With DFT-PBEsol, we obtain for WSi2 (C11b), (114)[1-10] symmetric tilt GB, Al on W site (solute concentration at the boundary of 1 atom/0.82 nm²) (remark: not checked against measurements) a segregation energy from a substitutional site in bulk WSi2 (negative if bound) (most stable site) of -1.70 eV.